First-principles data

When AcAsO3 (P2_1/m, No. 11) is calculated with r²SCAN, the electric field gradient V_zz at Ac is -13.7 ×10²¹ V/m², the Ac quadrupolar asymmetry parameter η_Q is 0.82, the electric field gradient V_zz at As is -26.6 ×10²¹ V/m², the As quadrupolar asymmetry parameter η_Q is 0.10, the magnitude of e²qQ/h at the As site is 200 MHz and the highest nuclear quadrupole resonance frequency of arsenic is 100 MHz. We ran r²SCAN on Fe3RhIr2 intermetallic (Cmmm, No. 65) and found that its electric field gradient V_zz at Rh is -1.62 ×10²¹ V/m² and its Rh quadrupolar asymmetry parameter η_Q is 0.25.